Simulation summary

When a substitutional Sc impurity at the Li site in ferroelectric lithium tantalate in R3c is calculated with r2SCAN, the number of singly occupied orbitals in the +2 charge state is 0.0 and the number of singly occupied orbitals in the +1 charge state is 1.
We ran PBEsol on HSE06 geometries on a substitutional Ca impurity at the Al site neighboring a substitutional Ti impurity at the Al site in aluminum nitride (charge +1, spin 1/2, about C1 symmetry, nucleus: Al with 4 N at 1.85 to 1.90 Å, 1.9 Å from the atom with the most spin, the higher in isotropic coupling's size of 2 such) (remark: the isotropic part lacks core polarization) and found that its isotropic ²⁷Al HFCC is -19.6 MHz and its ²⁷Al anisotropic hyperfine constant b (A∥ = a + 2b) is 0.46 MHz.
When the product complex for the gas-phase protonolysis reaction NbH3Cl2 + H2 → NbH4Cl + HCl (in the singlet electronic state) is calculated with ωB97M-V//ωB97X-D3(BJ) (remark: not checked against measurements), the enthalpy change from the free reactants at 298 K is 147.5 kJ/mol.
When a substitutional Ir impurity at the Ge site in rutile germania in P42/mnm (charge 0, spin 1/2, about D2h symmetry, nucleus: Ge with 6 O at 1.88 to 1.91 Å, 3.44 Å from the atom with the most spin, mean of 4 alike) is calculated with r2SCAN on HSE06 geometries, the e²qQ/h of ⁷³Ge is 14.2 MHz and the Voronoi spin population of the atom is 0.000 electrons.
We ran r2SCAN on an O atom (bonded to 3 In and 1 Zn; to 2 In and 2 Zn without the defect; 2.19 Å from the defect) at interstitial H (charge -1; as a hydroxyl; nearest metals Zn at 2.4 Å, Zn at 2.4 Å, Zn at 2.6 Å, Zn at 2.8 Å and In at 2.9 Å) in amorphous In-Zn-O with In:Zn = 1:5 (remark: such values missed their lab check; a learned potential made the glass; it may ionize in a larger cell; metals trap two of the electrons, and in HSE06 such forms are almost never as stable as charge +1) and found that its ¹⁷O NMR quadrupolar coupling parameter C_Q is 2.19 MHz and its asymmetry parameter η of the electric field gradient tensor is 0.82.
We ran PW6B95-D3(BJ)//ωB97X-D3(BJ) on the gas-phase oxidative addition IrH(PF3)3 + SiH2Cl2 → IrH(SiH2Cl)Cl(PF3)3 (remark: the same calculation in ωB97M-V missed its lab check on transition metals' reaction enthalpies; the path may end in a higher isomer of the product) and found that its enthalpy change from reactants to products at 298 K is -61.7 kJ/mol.
When a C atom (in a molecule with no bond to the surface; bonded to 3 H and N; one of 6 alike) of intact adsorbed HfCp(NMe2)3 on Ru(0001) fully covered with fcc-site H (adsorbed at an areal density of 0.99/nm²) is calculated with r2SCAN on r2SCAN+rVV10 geometries (remark: at best metastable, as a reacted form is lower), the ground-state QTAIM charge of C is 0.33 e, the Bader charge on C in the core-hole state, including the charge of the hole is -0.75 e and the ΔN_Bader of the adsorbate (core-hole state minus ground state, overestimates charge transfer) is 0.31.
When a single interstitial In atom in a-Hf41Si11N48 (seeded in the largest open-volume sites and relaxed, site-averaged) is calculated with RPBE on r2SCAN geometries (remark: not checked against measurements; a learned potential made the glass), the solution energy referenced to bulk In is 1.62 eV.
When the reaction Ir(C2H4)2(Cp)* → Ir(C2H4)2* + (Cp)* on Ir(111) precovered with 7.4 O per nm² (1.61 nm² cell) is calculated with r2SCAN+rVV10//rev-vdW-DF2 (remark: the same calculation in rev-vdW-DF2 missed its lab check on clean surfaces' barriers; the barrier may be far too high, as the path may not begin at the reactant's lowest pose; DFT didn't follow the whole path), the E_a from the adsorbed reactant is 1.78 eV.
We ran HSE06 on the Mg–vacancy pair in cubic diamond (carbon) (most favourable atomic arrangement for each defect charge) (remark: the spin is unsure) and found that its (2−/1−) CTL above the VBM is 3.12 eV, its pressure coefficient of the energy separation from the VBM up to the (-1/-2) level is 1 meV/GPa and its rate of change with pressure of E_C − E_T for the (-1/-2) level is 4 meV/GPa.
When a substitutional Ti impurity at the Ru site in ruthenium monosilicide in Pm-3m (rich limits from the elemental reference phases or the onset of spontaneous vacancy formation, neglecting secondary compound phases) is calculated with r2SCAN (remark: not checked against measurements), the solution energy of Ti under Ru-rich conditions, relative to bulk Ti is 0.37 eV and the solution energy of Ti under Si-rich conditions, relative to bulk Ti is 0.10 eV.
We ran rev-vdW-DF2 on AlH(CH3) adsorbed on Al-terminated RuAl(100) with 2.5 EtCp groups per nm² adsorbed beforehand (slab area 1.61 × 10⁻¹⁴ cm² per cell) (remark: the layer rearranges into a higher form than its reference, and a lower one may exist; the search may have missed a lower arrangement of the layer) and found that its total net Bader charge summed over the adsorbate atoms is 0.39 e, its Δφ on adsorption is -0.08 eV and its harmonic ν_max of the adsorbate is 2990 cm-1.
We ran r2SCAN on Ir migration by the interstitial mechanism in Ta2C in P-3m1 and found that its net Bader charge of the Ir atom in the transition state is -2.00 e, its magnetic moment of Ir at the transition state is 0 μ_B, its relaxation volume at the saddle point is 23.8 Å3 and its minimum Ir-Ta distance at the transition state is 2.32 Å.
We ran r2SCAN+rVV10 on the band of the symmetric Ru-C stretch of CH bonded to two C and Ru (mixed with the Ru-O stretch of OH bonded to Ru and Si; one mode per cell) at the reacting site before the step O-H* + O-Ru(C5H5)* → (O)2Ru* + CpH (earlier: RuCp2 binds at O-H and loses Cp as CpH) on a-SiO2 surface at a coverage of 4.1 OH/nm² (computational cell 1.5 nm² in area) (remark: one small patch, and a learned potential made the glass) and found that its d_avg of the bonds involved in the stretching mode is 2.108 Å and its longitudinal Cartesian force constant between the bonded atoms is 9.0 eV/Å².
When InAlP2 (P-4m2) with a substitutional Cd concentration of 6.8×10²⁰/cm³ (6.25% of In lattice sites) (atomically ordered alloy, neutral dopants on a regular lattice, r2SCAN cell of the dopant-free crystal, SOC off) is calculated with r2SCAN (remark: not checked against measurements), the ε_v − ε_F is 0.197 eV and the ε_c − ε_F is 2.088 eV.
We ran r2SCAN on HSE06 geometries on a substitutional Ge impurity at the Zr site neighboring a substitutional Y impurity at the Zr site in monoclinic zirconium dioxide in P21/c (charge 0, spin 1/2, about C1 symmetry, nucleus: Zr with 7 O at 2.07 to 2.21 Å, 2.18 Å from the atom with the most spin) (remark: a lower, rearranged state exists) and found that its C_Q(⁹¹Zr) is -26.5 MHz and its Voronoi spin population of the atom is -0.006 electrons.
We ran r2SCAN on a substitutional C impurity at the As site neighboring a substitutional Te impurity at the As site in aluminum arsenide (most favourable atomic arrangement for each defect charge) (remark: not checked against measurements) and found that its lowest eigenvalue of the elastic dipole tensor in charge state 0 (positive for lattice expansion) is -9.0 eV, its median of the three elastic dipole tensor eigenvalues for the defect with charge 0 (positive when the crystal tends to expand) is -8.9 eV and its largest principal value of the elastic dipole tensor in charge state 0 (positive for lattice expansion) is -7.6 eV.
We ran r2SCAN ΔSCF on r2SCAN+rVV10 geometries on a C atom (bonded to H and 2 C, and to Ta of the surface; one of 2 alike) of intact adsorbed thiophene on bare cubic TaN(100), distorted (coverage 0.65 per nm²) (remark: not checked against measurements; the thin slab distorts; the surface is metastable, as it has a lower form; the slab is probably too thin, so it may be 0.4 eV off) and found that its core-level C 1s binding-energy shift (relative to C bonded to H and 2 C in gaseous thiophene, after adding the adsorbate-free surface's work function) is -2.35 eV, its initial-state part of the C 1s shift (relative to C bonded to H and 2 C in gaseous thiophene, after adding the adsorbate-free surface's work function) is 0.52 eV and its final-state (screening) part of the C 1s shift (relative to C bonded to H and 2 C in gaseous thiophene, after adding the adsorbate-free surface's work function) is -2.87 eV.
When SiH3 adsorbed on Si-terminated Mo3Si(110) precovered with 5.9 I per nm² (1.35 nm² cell) is calculated with r2SCAN+rVV10//rev-vdW-DF2 (remark: the same calculation in rev-vdW-DF2 missed its lab check on clean surfaces; an adsorbed state may be short-lived), the ΔE_form (ref. SiH4(g) and H2(g)) is 0.24 eV and the coverage-induced change in adsorption energy from the clean surface (positive if weaker) is 1.55 eV.
We ran DD-r2SCAN on a substitutional Be impurity at the Ga site neighboring a substitutional C impurity at the O site in β-gallium(III) oxide (most favourable atomic arrangement for each defect charge) (remark: not checked against measurements) and found that its V_rel (q = +3, E_F = VBM) is 5.1 Å3, its relaxation volume of the defect with charge +3, electron chemical potential at the CBM is 26.6 Å3, its biaxial strain coefficient of the formation energy ((001) plane, tensile strain positive) in charge state +3, Fermi energy at the valence-band maximum is 139 meV/% and its dE_f/dε (uniaxial stress ∥ [100], tensile ε > 0, q = +3, E_F = E_VBM) is 131 meV/%.
When an O atom (neighbours Ga at 1.85 Å (which has 4 O), Zn at 1.94 Å (4 O), In at 2.14 Å (6 O)) in a-InGaZnO (In:Ga:Zn = 5:1:6) (quenched, defect-free, sample ID 7, 1 eV broadening applied, energy calibrant: measured ZnO peak) is calculated with LAK with a full core hole on r2SCAN geometries (remark: such values missed their lab check; a learned potential made the glass), the leading-edge position of the O K-edge XAS at σ_abs = 0.25 Mb is 532.12 eV, the E_centroid (O K-edge XAS, 528–548 eV) is 538.47 eV, the O K-edge XAS peak position (1st of 2 peaks) is 534.0 eV and the O K-edge XAS peak position (peak 2 of 2) is 537.5 eV.
We ran PBEsol ΔSCF on r2SCAN+rVV10 geometries on an Al atom (in C6H19AlN3; bonded to 3 N, and to O of the surface) of reacted Al(NMe2)3 (turned into C6H19AlN3 (with H from the slab, on O)) on Si(100)(2×1) with 0.5 ML OH and 0.5 ML H paired on each dimer, with OH confined to one side of the row (adsorbed at an areal density of 0.85/nm²) (remark: its lab check passed, but had no case like this; the surface is metastable, as it has a lower form; its calibration, in a metal, may not carry over; other products may be lower) and found that its Al 2p3/2 binding energy (referenced to the vacuum level of the adsorbate-free surface, calibrated to one measured line) is 77.83 eV.
When a substitutional Sr impurity at the Hf site neighboring a substitutional Ta impurity at the Hf site in HZO in Pc (polar orthorhombic phase, Hf and Zr in alternate (001) planes, charge 0, spin 1/2, about C1 symmetry, nucleus: Zr with 7 O at 2.01 to 2.33 Å, 2.1 Å from the atom with the most spin) is calculated with PBEsol on HSE06 geometries (remark: this charge is never the stable one; the isotropic part is numerically unsure by about 3 MHz; the isotropic part lacks core polarization), the isotropic hyperfine parameter a for zirconium-91 is 10.8 MHz.
When S at a substitutional site neighboring O at an interstitial site in germanium (at the measured lattice, charge +1, spin 1/2, about C1 symmetry, nucleus: S with 3 Ge at 2.34 to 2.47 Å, part of the defect, 2.88 Å from the atom with the most spin) is calculated with HSE06 (remark: the isotropic part lacks core polarization), the ³³S Fermi contact hyperfine coupling is 158 MHz and the dipolar part T of the ³³S hyperfine tensor (A∥ = A_iso + 2T) is 4.36 MHz.
We ran HSE06 on a substitutional Ce impurity at the Y site in YAG garnet and found that its r_min(Ce–O), charge state q = +1 is 2.28 Å, its displacement of Ce from the lattice site in charge state +1 is 0.00 Å, its r_min(Ce–O), charge state q = 0 is 2.38 Å, its displacement of Ce from the lattice site in charge state 0 is 0.02 Å, its r_min(Ce–O), charge state q = -1 is 2.41 Å and its displacement of Ce from the lattice site in charge state -1 is 0.02 Å.
When the intermediate in the aqueous oxidation of the Si-H bond of Si(SiH3)2F-H (a cluster model of silicon) by H2O2 with F⁻ (3 further explicit waters, etchant at 1 mol/L, its parts already together, multistep oxidation; at this point: adduct) is calculated with ωB97M-V/SMD//B3LYP-D4, the Wiberg bond order between the central Si and the leaving H is 0.91, the intrinsic atomic orbital (IAO) charge on the Si center is 0.75 e, the leaving H atom charge (IAO) is -0.17 e and the Si-O Wiberg bond order (new bond) is 0.36.
We ran r2SCAN on an O atom (bonded to 2 In and 2 Zn; 3.12 Å from the defect) at interstitial H (charge -1; as a hydroxyl; nearest metals In at 2.2 Å, Zn at 2.3 Å, Zn at 2.3 Å, Zn at 2.5 Å and Zn at 2.8 Å) in amorphous In-Zn-O with In:Zn = 1:1 (remark: not checked against measurements; a learned potential made the glass; it may ionize in a larger cell; metals trap two of the electrons, and in HSE06 such forms are almost never as stable as charge +1; without the cell's charged background, about 0.2 eV higher per unit of positive charge; with the core hole its sign may differ) and found that its O 1s binding energy shift without final-state effects, relative to the O average in the defect-free film is -0.36 eV and its initial-state chemical shift of the O 1s XPS binding energy from the same atom's defect-free value is 0.01 eV.
When a substitutional vanadium impurity at the B site in c-boron nitride (spin magnetic moments of 2 and 3 μB in charge states 0 and -1, respectively) is calculated with HISS (remark: such barriers missed their lab check, and real ones can be far lower), the ΔE_b for e⁻ capture (Marcus), initial charge state 0 is 0.01 eV.
We ran B3LYP-D4/C-PCM on the third transition state in the aqueous cleavage of the Si-N bond of SiF3-NHSiH3 (a cluster model of silicon nitride) by HF (1 further explicit water, etchant at 1 mol/L, associative path; at this point: Si-O forms) and found that its silicon–nitrogen separation along the bond to the leaving group is 1.925 Å, its modulus of the imaginary frequency ω_i is 78 cm-1, its d(Si–O) of the forming bond is 3.009 Å and its ∠(forming bond, bond to LG) is 67 degrees.
When (Bi, Na) co-doped CaTiO3 perovskite (1 Bi and 1 Na on Ca sites per 8 f.u.) (lowest-energy configuration found, zero stress, space group Pm) is calculated with r2SCAN+rVV10 (remark: not checked against measurements), the average bond length at the Ti sites is 1.950 Å, the shortest Ti bond length is 1.867 Å, the effective co-ordination number of titanium is 5.9, the largest deviation of Ti from its ideal lattice site is 0.12 Å and the largest deviation of O from its ideal lattice site is 0.46 Å.
We ran LAK with a full core hole on r2SCAN geometries on an O atom (neighbours Ga at 1.85 Å (which has 4 O), Ga at 1.86 Å (4 O), Ga at 1.93 Å (3 O); 3.13 Å from the defect) at an O vacancy (charge 0; the missing O was bonded to 3 Ga; nearest metals Ga at 1.4 Å, Ga at 1.6 Å, Ga at 2.3 Å, Ga at 3.4 Å and Zn at 3.4 Å) in amorphous Ga-Zn-O with Ga:Zn = 2:1 (spectral broadening 1 eV, measured ZnO peak used as the energy calibration standard) (remark: such values missed their lab check; a learned potential made the glass) and found that its leading-edge position of the O K-edge XAS at σ_abs = 0.25 Mb is 533.00 eV, its E_centroid (O K-edge XAS, 528–548 eV) is 538.84 eV, its O K-edge XAS peak position (1st of 3 peaks) is 534.5 eV, its O K-edge XAS peak position (peak 2 of 3) is 538.7 eV and its O K-edge XANES peak position (peak 3 of 3) is 545.9 eV.
When an O atom (bonded to 1 In and 3 Zn; to 1 In and 4 Zn without the defect; 1.76 Å from the defect) at interstitial H (charge -1; as a hydroxyl; nearest metals Zn at 2.3 Å, Zn at 2.4 Å, Zn at 2.5 Å, Zn at 2.5 Å and Zn at 2.5 Å) in amorphous In-Zn-O with In:Zn = 1:3 is calculated with r2SCAN (remark: not checked against measurements; a learned potential made the glass; it may ionize in a larger cell; metals trap two of the electrons, and in HSE06 such forms are almost never as stable as charge +1; without the cell's charged background, about 0.2 eV higher per unit of positive charge; with the core hole its sign may differ), the O 1s binding energy shift without final-state effects, relative to the O average in the defect-free film is 0.17 eV and the initial-state chemical shift of the O 1s XPS binding energy from the same atom's defect-free value is 0.03 eV.